At the LDA level, the (001) surface of diamond cubic Si in Fd-3m (9.5 Å film, hydrogen-capped) (remark: doubtful: it includes the strain energy of another functional's geometry) shows a γ (relative to bulk and molecular H2) of 0.339 J m-2.
At the r²SCAN level, a (100)-oriented Si3GeSn2 surface in Imm2 (4.1 Å slab, dangling bonds saturated with H) shows a γ (relative to bulk and molecular H2) of 0.212 J m-2.
At the GGA-PBE level, a (10-10)-oriented 4H-SiC surface (8.0 Å slab, dangling bonds saturated with H) shows a γ (relative to bulk and molecular H2) of -0.079 J m-2.
According to PET-OMat-S (machine-learned potential), a (001)-oriented Ge-I surface (8.5 Å slab, dangling bonds saturated with H) has a γ (relative to bulk and molecular H2) of 0.471 J m-2.
According to GGA-PBE, a (001)-oriented GeSi3 surface in C2/m (13.4 Å slab, dangling bonds saturated with H) has a γ (relative to bulk and molecular H2) of 0.495 J m-2.
At the PET-OMat-S (machine-learned potential) level, a (11-20)-oriented Ge3Si surface in R3m (6.0 Å slab, dangling bonds saturated with H) shows a γ (relative to bulk and molecular H2) of 0.196 J m-2.
At the r²SCAN level, a (0001)-oriented SiGe surface in P-6m2 (19.4 Å slab, dangling bonds saturated with H) shows a γ (relative to bulk and molecular H2) of 0.288 J m-2.
According to r²SCAN, a (100)-oriented SiGe5 surface in I-4m2 (8.0 Å slab, dangling bonds saturated with H) has a γ (relative to bulk and molecular H2) of 0.311 J m-2.
According to GGA-PBEsol, the (110) surface of α-Sn in Fd-3m (4.6 Å film, hydrogen-capped) has a γ (relative to bulk and molecular H2) of 0.458 J m-2.
According to GGA-PBE, the (001) surface of Ge2Si in Cmcm (16.4 Å film, hydrogen-capped) has a γ (relative to bulk and molecular H2) of 0.243 J m-2.
According to rev-vdW-DF2, the (100) surface of SnSi2Ge3 in Pmn21 (6.2 Å film, hydrogen-capped) (remark: doubtful: it includes the strain energy of another functional's geometry) has a γ (relative to bulk and molecular H2) of 0.397 J m-2.
At the GGA-PBEsol level, a (10-10)-oriented SnGe surface in P6_3mc (7.5 Å slab, dangling bonds saturated with H) shows a γ (relative to bulk and molecular H2) of 0.373 J m-2.
According to optB88-vdW, a (111) slab of diamond (C) (8.2 Å slab, dangling bonds saturated with H) (remark: doubtful: it includes the strain energy of another functional's geometry) has a γ (relative to bulk and molecular H2) of -0.645 J m-2.
At the GGA-PBEsol level, a (11-20)-oriented Sn2GeSi surface in R3m (8.5 Å slab, dangling bonds saturated with H) shows a γ (relative to bulk and molecular H2) of 0.161 J m-2.
According to GGA-PBEsol, the (11-20) surface of SnSi2 in P3m1 (8.2 Å film, hydrogen-capped) has a γ (relative to bulk and molecular H2) of 0.164 J m-2.
At the GGA-PBE level, a (11-20)-oriented SiSn surface in P3m1 (6.4 Å slab, dangling bonds saturated with H) shows a γ (relative to bulk and molecular H2) of 0.116 J m-2.
According to PW91, a (11-20)-oriented Si2GeSn surface in P3m1 (4.1 Å slab, dangling bonds saturated with H) (remark: doubtful: it includes the strain energy of another functional's geometry) has a γ (relative to bulk and molecular H2) of 0.095 J m-2.
According to MACE-MPA-0 (machine-learned potential), the (10-10) surface of Ge3Sn in P-3m1 (3.6 Å film, hydrogen-capped) has a γ (relative to bulk and molecular H2) of 0.235 J m-2.
At the LDA level, a (11-20)-oriented SnSi3 surface in R3m (4.1 Å slab, dangling bonds saturated with H) (remark: doubtful: it includes the strain energy of another functional's geometry) shows a γ (relative to bulk and molecular H2) of 0.109 J m-2.
According to MACE-MPA-0 (machine-learned potential), the (11-20) surface of SnSiGe2 in R3m (6.3 Å film, hydrogen-capped) has a γ (relative to bulk and molecular H2) of 0.225 J m-2.